When the reaction O-H* + CoCl2(tmeda) → O-CoCl(tmeda)* + HCl (first ligand exchange; tmeda = tetramethylethylenediamine) on hydroxylated α-cristobalite SiO2(101) with 4.9 single silanols per nm² (in-plane supercell area 1.63 nm²) is calculated with rev-vdW-DF2//r2SCAN+rVV10 (remark: r2SCAN+rVV10 missed its lab check on barriers; the saddle may be that of another motion), the energy barrier measured from the adsorbed state is 1.05 eV, the transition-state energy relative to the separated reactants is 0.01 eV, the backward barrier from the adsorbed products is 0.10 eV and the energetic span δE, max(Ej − Ei) with state j after state i, desorption included is 1.05 eV.